DD-PBE0 on HSE06 geometries predicts that the Fe-Al pair (FeGa–AlGa) in beta-Ga2O3 (charge +1, spin 2, on the Ga site with 6 O at a mean 2.00 Å and the Ga site with 6 O at a mean 2.00 Å, about C1 symmetry, nucleus: Fe with 6 O at 1.86 to 2.18 Å, part of the defect and with the most spin) (remark: transition-metal guests' couplings missed their lab check; the ground state is unsure; the orbital term is left out, and may be large) has an isotropic ⁵⁷Fe hyperfine coupling constant A_iso of -16.8 MHz and an anisotropic ⁵⁷Fe hyperfine coupling constant b (A∥ = a + 2b) of 3.39 MHz.